Si2TaZr (P21/m, monoclinic) was studied in PET-OMat-S (machine-learned potential), where its GH equals 98.98 GPa, its isotropic Young's modulus in the Voigt–Reuss–Hill (VRH) scheme equals 248.0 GPa, its ν (Hill average) equals 0.253, its longitudinal wave velocity of the polycrystalline aggregate equals 6.009 km s⁻¹, its vt (polycrystal) equals 3.456 km s⁻¹ and its Debye temperature from elastic constants equals 449.3 K.
Within PET-OMat-S (machine-learned potential), AcCsSSe (P2/m, monoclinic) is found to have an atomic volume of 37.5 A^3/atom.